First-principles data

| Compound | Space group | System | Functional | Remark | Calculated VBM–CBM gap [eV] | expt. |
|---|---|---|---|---|---|---|
| pyrargyrite Ag3SbS3 | R3c | -2.4% biaxial strain in the (0001) plane | PBEsol | doubtful: the gap is so narrow that the bands may be crossed or inverted | 0.1 | unstrained Ag3SbS3 (pyrargyrite, R3c): optical gap = 1.93 eV (single crystal, 300 K, synthetic crystal, absorption edge) |
| manganese nickel nitride | P4/mmm | - | rev-vdW-DF2 | - | 0.0 | - |
| TiGeO$_{4}$ | Cmmm | - | LDA | - | 1.0 | - |
| TiNbGe4 | F222 | at 10 GPa | LDA | - | 0.0 | - |
| HfWSe2Te2 | - | sheet | r2SCAN+rVV10 | - | 0.0 | - |
| ordered In$_{0.75}$Ga$_{0.25}$Bi | P-43m | lattice fixed to that of In$_{3}$GaSb$_{4}$ | PBE | - | 0.0 | - |
| AgNaCl$_{2}$ | P3m1 | - | PBEsol0 | - | 4.2 | - |
| Ni$_{5}$Gd | P6/mmm | - | PBEsol | - | 0.0 | - |
| cubic titanium disulfide | Fd-3m | - | HSE06 | - | 0.0 | TiS2 (P-3m1): band gap = 0.2 eV (approximate, degenerate semiconductor) |
| Ce2AsO2 | I4/mmm | - | revPBE | - | 0.0 | - |
| cubic strontium zirconate | Pm-3m | - | PBE0@PBE | - | 5.9 | - |
| MoNbN2 | I41/amd | - | PW91 | - | 0.0 | - |
| hafnium silicate | P2$_{1}$/c | - | GW (G0W0 from PBE) | - | 4.9 | HfSiO4 (amorphous): band gap = 6.0 eV |
| α-cristobalite-like carbon dioxide | - | - | r2SCAN0 | - | 10.1 | - |
| In2GaAlSb4 | Pmm2 | - | LDA | doubtful: the gap is so narrow that the bands may be crossed or inverted | 0.1 | - |
| Al$_{2}$GaYN$_{4}$ | P3m1 | - | GW (G0W0 from PBE) | - | 3.0 | - |